Formula	Space group	System	Method	Result
C2F6Se	P21/m	-	HSE06+BSE	binding energy of the lowest direct exciton 3.528 eV
magnesium nickel oxide (MgNiO₂)	P4/mmm	-	MACE-MPA-0 (machine-learned potential)	elastic Debye temperature 723.5 K
TaSnTeS₂Se	Cm	-	r²SCAN	computed band gap 0.00 eV
zirconium tantalum platinum germanide (ZrTa₃Pt₂Ge₄)	P1	P1 ordering, 44% unlike pairs	r2SCAN+D3(BJ)-ATM	density of states within about 0.4 eV of the Fermi level 0.354 states/eV per atom